crystal; space group; functional; result
RbTl2Al2F9; P4bm; r²SCAN; atomic volume 15 A^3/atom
Mn2GeO6; P42/mnm; r²SCAN+U; ρ 5.53 g cm⁻³